DFT results

| crystal | system | theory | remark | result |
|---|---|---|---|---|
| an O vacancy with added S near the interface of amorphous Al2O3 on amorphous InGa3Zn2O8 | 0.7 Å into the amorphous Al2O3 from interface 1 | HSE06 hybrid DFT | one site in one model; a metastable level; the defect moves or rebonds away from this site; includes a wider rearrangement of the stack; an unsure charge correction; its depth differs with its charge; this method missed its lab check | ε(+4/+3) − E_VBM, a-InGa₃Zn₂O₈ 1.24 eV |
| Ga on Hf's site near the interface of amorphous HfO2 on amorphous InGa3Zn2O8 | 5.8 Å into the amorphous HfO2 from interface 2, at a site bonded to 7 O | HISS | one site in one model; a metastable level in HSE06; involves a charge at which the stack's own anions bond to each other; the same calculation in HSE06 missed its lab check | ε(+1/0) − E_VBM, a-InGa₃Zn₂O₈ 2.48 eV |